First-principles data

Compound	Space group	System	Functional	Remark	Result
MoReS8W2	P-6m2, No. 187	shear strain of +3% between the [1-100] and [0001] directions	PBE+D3(BJ)	-	DOS within ~0.4 eV of E_F 0.256 states/eV per atom; spin polarization near the Fermi level 13.17 %; maximum spin magnetic moment on a single atom 0.237 μ_B; strain energy per atom 1.074 meV/atom; shear stress τ 0.643 GPa
Ti3NbO8	P2/m	+1.5% biaxial strain in the (100) plane	r²SCAN+SOC	doubtful	DOS within ~0.4 eV of E_F 0.367 states/eV per atom